First-principles data

| formula | symmetry | method | result |
|---|---|---|---|
| Tl2ThCl6 | P21/c, no. 14 | r2SCAN+rVV10 shifted to the HSE06 gap | direct absorption onset at α = 1 μm⁻¹ 5.33 eV; calculated E_onset − Eg 0.13 eV; direct absorption onset at α = 10 μm⁻¹ 5.62 eV; α_direct at λ = 589 nm 0.00 per μm; ideal solar conversion efficiency of a 0.5 micron thick PV cell without phonon-assisted absorption 0.0 % |
| Rb2ScGaI6 | R-3, no. 148 | r2SCAN+rVV10 | magnitude of the Sc quadrupole coupling constant 1.45 MHz; position of the highest-frequency peak in the scandium NQR spectrum 0.311 MHz; main component Vzz of the EFG tensor at Ga 0.65 ×10²¹ V/m²; Ga quadrupolar asymmetry parameter ηQ 0.00; magnitude of the Ga quadrupole coupling constant 2.68 MHz; position of the highest-frequency peak in the gallium NQR spectrum 1.34 MHz |
| Tl3CeBr2Cl6 | P2/m, no. 10 | r2SCAN+rVV10 shifted to the HSE06 gap | calculated E_onset − Eg 0.18 eV; direct absorption onset at α = 10 μm⁻¹ 1.78 eV; α_direct at λ = 589 nm 9.4 per μm; ideal solar conversion efficiency of a 0.5 micron thick PV cell without phonon-assisted absorption 24.7 % |
| Ca3Ag2Br8 | C2/m | r2SCAN+SOC | magnitude of the valence-band spin splitting 0.00 meV; linear-in-k valence-band spin-splitting parameter 0.00 eV Å; spin-splitting energy ΔE (CB) 0.00 meV; coefficient α of the linear-in-k spin splitting in the conduction band 0.00 eV Å |
| K2NiF4-type K2MgF4 | - | HSE | calculated band gap Eg 8.83 eV |
| Ca3Ga9Ge2 | Immm, no. 71 | r²SCAN | main component Vzz of the EFG tensor at Ge -7.25 ×10²¹ V/m²; Ge quadrupolar asymmetry parameter ηQ 0.43; magnitude of the Ge quadrupole coupling constant 34.3 MHz; position of the highest-frequency peak in the germanium NQR spectrum 5.64 MHz |
| La3Pd2Ge3 | Cmcm, no. 63 | r²SCAN | Im ε_inter at ħω = 0.5 eV 26; Im ε_inter at ħω = 0.75 eV 38; Im ε_inter at ħω = 1 eV 26; Im ε_inter at ħω = 1.25 eV 19; Im ε_inter at ħω = 1.5 eV 18; Im ε_inter at ħω = 2 eV 15 |
| LiBiO2 | Ibam, no. 72 | r2SCAN+rVV10 shifted to the HSE06 gap | direct absorption onset at α = 1 μm⁻¹ 3.22 eV; calculated E_onset − Eg 0.10 eV; direct absorption onset at α = 10 μm⁻¹ 3.52 eV; α_direct at λ = 589 nm 0.00 per μm; ideal solar conversion efficiency of a 0.5 micron thick PV cell without phonon-assisted absorption 2.7 % |
| YAg3F7 | Cm | r²SCAN | average Bader volume per Ag atom 18.7 Å3; average Bader volume per Y atom 12.2 Å3; average Bader volume per F atom 14.0 Å3 |
| HgSe | P63/m | r2SCAN+rVV10 | Im ε_inter at ħω = 0.5 eV 2.4; Im ε_inter at ħω = 0.75 eV 1.9; Im ε_inter at ħω = 1 eV 1.9; Im ε_inter at ħω = 1.25 eV 2.3; Im ε_inter at ħω = 1.5 eV 2.5; Im ε_inter at ħω = 2 eV 3.5 |
| KGaThBr6 | P-31c, no. 163 | r2SCAN+rVV10 | main component Vzz of the EFG tensor at K 0.46 ×10²¹ V/m²; K quadrupolar asymmetry parameter ηQ 0.00; magnitude of the K quadrupole coupling constant 0.668 MHz; position of the highest-frequency peak in the potassium NQR spectrum 0.334 MHz; main component Vzz of the EFG tensor at Ga 0.46 ×10²¹ V/m²; Ga quadrupolar asymmetry parameter ηQ 0.00 |
| Ag2Zn8Al | C2/m, no. 12 | r²SCAN | Ag 4d orbital occupancy per atom 9.9; Ag 4d-band center vs. EF (occupied states) -5.65 eV; Zn 3d orbital occupancy per atom 10; Zn 3d-band center vs. EF (occupied states) -7.99 eV; Al 3p orbital occupancy per atom 3.5; Al 3p-band center vs. EF (occupied states) -4.29 eV |
| La2MgN | R3m, no. 160 | r2SCAN+rVV10 | hyperbolic window width 0.00 eV; average interband contribution to Im(ε) in the 800–2500 nm range 39 |
| Rb4YbI6 | R-3c, no. 167 | r2SCAN+rVV10 shifted to the HSE06 gap | direct absorption onset at α = 1 μm⁻¹ 3.65 eV; calculated E_onset − Eg 0.51 eV; direct absorption onset at α = 10 μm⁻¹ 7.15 eV; α_direct at λ = 589 nm 0.00 per μm; ideal solar conversion efficiency of a 0.5 micron thick PV cell without phonon-assisted absorption 1.2 % |
| Rb2RhCl4F2 | C2/m, no. 12 | r2SCAN+rVV10 | conduction-band effective mass at 2° from the a axis 4.0 m_0; electron effective mass along [010] 7.1 m_0; electron effective mass along a direction 2° from the reciprocal axis c* 50 m_0 |
| CsKMoSe4 | P21/m, no. 11 | HSE | calculated minimum vertical gap between the valence and conduction bands 1.82 eV; calculated band gap in the presence of spin-orbit coupling 1.76 eV |